Formula & Symmetry & Case & experiment & Functional & Result \\
\hline
tetragonal WTa2C3 & I4/mmm, tetragonal & - & - & PET-OMat-S (machine-learned potential) & incompressibility 325 GPa \\
altaite (lead(II) telluride) & - & -1% biaxial strain in the (001) plane & unstrained PbTe (rocksalt, Fm-3m): smallest direct gap = 0.32 eV (300 K) & PBE0 & calculated smallest valence-to-conduction band gap at the same k-point 1.665 eV \\